Task: estimate the r2SCAN+rVV10 result for Co(CO)3(NO) adsorbed on a full inhibitor layer of (dimethylamino)trimethylsilane (bound by SiMe3(NMe2) → SiC5H14N* + ½ H2; 1.9 per nm²), less one molecule per cell, on clean Ru(0001) (1.57 nm² cell).
Answer: d_min(N_molecule–Ru_surface) 1.93 angstrom, d_min(C_molecule–Ru_surface) 1.93 angstrom, precursor Co height relative to the top of the undisturbed layer (highest heavy atom) -2.5 angstrom and total Bader charge of the adsorbed molecule -1.11 e